DFT results

We ran RPBE//rev-vdW-DF2 on Ir(CH2CHCH2)3* → Ir(CH2CHCH2)2* + CH2CHCH2* on Ir(111) (remark: this method puts whole depositions too far uphill) and found that its reaction energy with each species adsorbed separately is -2.20 eV.
When the etch step (*Ge)2SiCl2 → the surface without it + SiCl2(g) (SiCl2 leaving; once the site has reacted with 1 Cl2; Ge in place of three of the site's Si neighbours) on Si(100)-(2×1), with one Cl on each dimer atom (1.18 nm² cell) is calculated with HSE06-D3(BJ)//r2SCAN+rVV10 (remark: not checked against measurements; includes the strain of a crowded layer), the ΔE_rxn (to adsorbed products) is 1.17 eV.
We ran rev-vdW-DF2 on AlCl₂I(ads) → AlClI(ads) + Cl(ads) on IrAl(110) with mixed Al/Ir termination (remark: this method puts whole depositions too far uphill) and found that its reaction energy with each species adsorbed separately is 0.34 eV.
When the reaction [C5H6N]* + Ru(tmm)(CO)3 → [C5H6N]Ru(tmm)(CO)2* + CO (Ru(tmm)(CO)3 = tricarbonyl(trimethylenemethane)ruthenium) at a full inhibitor layer of pyridine (bound by pyridine + H* → C5H6N*; 1.4 per nm²), less one molecule per cell, on a-TiO2 slab with 4.1 surface OH per nm² (supercell area of 1.46 nm²) is calculated with HSE06-D3(BJ)//r2SCAN+rVV10 (remark: not checked against measurements; a product has no bond to the surface, and might desorb; one patch of a glass that a learned potential made), the E(adsorbed products) − E(separated reactants) is 1.05 eV and the E(separated products) − E(separated reactants) is 1.35 eV.
When the reaction O-H* + Ru(PhEt)(Et-chd) → O-Ru(PhEt)(Et-chd·H)* (Ru(PhEt)(Et-chd) = (1-ethyl-1,4-cyclohexadiene)(ethylbenzene)ruthenium) on methylated amorphous SiO2 as a model for SiOCH, with 2.8 Si–CH3 nm⁻² and 1.4 OH nm⁻² (supercell area of 1.45 nm²) is calculated with optB88-vdW//r2SCAN+rVV10 (remark: not checked against measurements; one patch of a glass that a learned potential made; the slab may have a lower form), the E(adsorbed products) − E(separated reactants) is -0.91 eV.
We ran RPBE//rev-vdW-DF2 on CH3CH(CH3)NCHCHO* + O* → CH3CH(CH3)NCHCO* + OH* on Ni(111) (remark: not checked against measurements) and found that its reaction energy with each species adsorbed separately is -0.10 eV.
We ran optB88-vdW//rev-vdW-DF2 on the surface reaction Al(CH3)2F_ads → Al(CH3)2_ads + F_ads on CoAl(110), Al/Co termination (remark: this method puts whole depositions too far uphill) and found that its reaction energy with each species adsorbed separately is 0.49 eV.
We ran r2SCAN+rVV10//rev-vdW-DF2 on the surface reaction TiHCl_ads → TiCl_ads + H_ads on TiN(100), N/Ti termination (remark: this method puts whole depositions too far uphill) and found that its reaction energy with each species adsorbed separately is 1.23 eV.
When the reaction MoO2Cl2 → MoO2Cl* + Cl* at a full inhibitor layer of (dimethylamino)trimethylsilane (bound by SiMe3(NMe2) → SiC5H14N* + ½ H2; 2.0 per nm²) on clean Mo(110) (supercell area of 1.54 nm²) is calculated with r2SCAN+rVV10 (remark: not checked against measurements; the inhibitors move aside, over an unknown barrier), the E(adsorbed products) − E(separated reactants) is -5.48 eV.
When the etch step F2(g) → 2 F (together on 1 Hf) (F2 breaking its F-F bond) on bare a-HfO2 (cell area 1.19 nm²) is calculated with HSE06-D3(BJ)//r2SCAN+rVV10 (remark: not checked against measurements; one patch of a glass that a learned potential made), the ΔE from the separated reactants to the product is -3.70 eV.
We ran rev-vdW-DF2 on the reaction CH2CHCHCH* → CH2CHCHC* + H* on Ru(10-11) (remark: not checked against measurements) and found that its reaction energy with each species adsorbed separately is -0.67 eV.
We ran RPBE//rev-vdW-DF2 on the reaction SiClN(C(CH3)(NCH(CH3)2))(CH(CH3)2)* → iPr-amd* + SiCl* on Ni-terminated δ-Ni2Si(100) (axes b < a < c) (iPr-amd: N,N'-diisopropylacetamidinate) (remark: not checked against measurements) and found that its reaction energy with each species adsorbed separately is -0.03 eV.
When surface decomposition of CH3C(CH2)NH* to CH3C(CH2)N* + H* on the Si termination of NiSi2(111) is calculated with RPBE//rev-vdW-DF2 (remark: not checked against measurements), the reaction energy with each species adsorbed separately is 0.31 eV.
We ran r2SCAN+rVV10//rev-vdW-DF2 on the elementary reaction *Al(Me-amd)(C2H5)2 → *Al(Me-amd)(C2H5) + *C2H5 on NiAl(110) (Al/Ni termination) (Me-amd: N,N'-dimethylacetamidinate) (remark: this method puts whole depositions too far uphill) and found that its reaction energy with each species adsorbed separately is 0.04 eV.
We ran r2SCAN+rVV10//rev-vdW-DF2 on surface decomposition of CH3C(CH)CH2* to CH3C(CH)CH* + H* on the Si termination of Mo3Si(110) (remark: not checked against measurements) and found that its reaction energy with each species adsorbed separately is 0.06 eV.
We ran ωB97M-V//r2SCAN+rVV10 on the reaction N-H* + MoO2Cl2 → N-MoO2Cl* + HCl at a full inhibitor layer of butyltrihydroxysilane (bound by Si(nBu)(OH)3 + NH2* → SiC4H11O3* + NH3; 3.4 per nm²) on amorphous Si3N4 with 4.3 NH2 and 4.3 NH per nm² (1.16 nm² cell) (remark: not checked against measurements; its edge-sharing tetrahedra may be unusually reactive; one patch of a glass that a learned potential made; other bonds change too; the separated products may be too high; the slab has a lower form) and found that its E(separated products) − E(separated reactants) is 1.46 eV.